Calculated properties

orthorhombic SrCuSbSeS2 (space group Pmn21) | r²SCAN+rVV10 | volume per atom 23.8 Å³/atom
KBa4C12H8 (space group P-3m1) | r²SCAN+rVV10 | volume per atom 14.9 Å³/atom